Simulation summary

## hexagonal AgIn3IrPtY3 in #174
r²SCAN results
per-atom electron population of the occupied Ag(4d) states: 9.7
band center ε_4d − EF of occupied Ag states: -5.58 eV
per-atom electron population of the occupied In(5s) states: 1.2
band center ε_5s − EF of occupied In states: -5.94 eV
per-atom electron population of the occupied In(5p) states: 2.3
band center ε_5p − EF of occupied In states: -2.56 eV

## monoclinic La2Si4V3 in #14
r²SCAN results
per-atom electron population of the occupied La(5d) states: 2.5
band center ε_5d − EF of occupied La states: -2.73 eV
per-atom electron population of the occupied La(4f) states: 0.2
band center ε_4f − EF of occupied La states: -1.69 eV
per-atom electron population of the occupied V(3d) states: 3.9
band center ε_3d − EF of occupied V states: -1.51 eV

## Sc3Te3Se in I4132
r²SCAN+rVV10 results
per-atom electron population of the occupied Se(4p) states: 4.8
band center ε_4p − EF of occupied Se states: -5.01 eV

## Ag2PbGaF8 in P2/m
r²SCAN results
per-atom electron population of the occupied Ag(4d) states: 9.6
centre of gravity of the occupied Ag 4d states with respect to the top of the valence band: -1.57 eV
per-atom electron population of the occupied Pb(6s) states: 1.9
centre of gravity of the occupied Pb 6s states with respect to the top of the valence band: -5.01 eV
per-atom electron population of the occupied Pb(6p) states: 0.6
centre of gravity of the occupied Pb 6p states with respect to the top of the valence band: -3.99 eV

## rhombohedral C2ScW in #166
r²SCAN results
per-atom electron population of the occupied Sc(3d) states: 1.9
per-atom electron population of the occupied W(5d) states: 4.5
per-atom electron population of the occupied C(2p) states: 3.4
band center ε_2p − EF of occupied C states: -3.88 eV

## monoclinic F5FeSr in #15
r²SCAN+U results
per-atom electron population of the occupied Fe(3d) states: 5.5
centre of gravity of the occupied Fe 3d states with respect to the top of the valence band: -5.17 eV
per-atom electron population of the occupied F(2p) states: 5.7
centre of gravity of the occupied F 2p states with respect to the top of the valence band: -2.13 eV

## Pd12CuIn3 in P4/mmm
r²SCAN results
per-atom electron population of the occupied In(5p) states: 1.9
band center ε_5p − EF of occupied In states: -3.67 eV

## tetragonal Ag3In4SnSr2 in #115
r²SCAN results
per-atom electron population of the occupied Sn(5s) states: 1.3
band center ε_5s − EF of occupied Sn states: -7.58 eV
per-atom electron population of the occupied Sn(5p) states: 2.9
band center ε_5p − EF of occupied Sn states: -3.10 eV

## Ba3Ca2 in R3c
r²SCAN results
per-atom electron population of the occupied Ba(5p) states: 6.0
band center ε_5p − EF of occupied Ba states: -14.64 eV

## monoclinic Co2Ga3Sc2 in #12
r²SCAN results
per-atom electron population of the occupied Sc(3d) states: 1.8
band center ε_3d − EF of occupied Sc states: -1.98 eV
per-atom electron population of the occupied Co(3d) states: 8.0
band center ε_3d − EF of occupied Co states: -1.59 eV
per-atom electron population of the occupied Ga(4s) states: 1.1
band center ε_4s − EF of occupied Ga states: -6.94 eV

## LiGaGe-type LiSbZn
r²SCAN results
per-atom electron population of the occupied Zn(3d) states: 10
centre of gravity of the occupied Zn 3d states with respect to the top of the valence band: -7.95 eV
per-atom electron population of the occupied Sb(5s) states: 1.7
centre of gravity of the occupied Sb 5s states with respect to the top of the valence band: -9.86 eV
per-atom electron population of the occupied Sb(5p) states: 4.6
centre of gravity of the occupied Sb 5p states with respect to the top of the valence band: -3.04 eV

## tetragonal O4PbTi in #109
r²SCAN results
per-atom electron population of the occupied O(2p) states: 4.9
centre of gravity of the occupied O 2p states with respect to the top of the valence band: -2.28 eV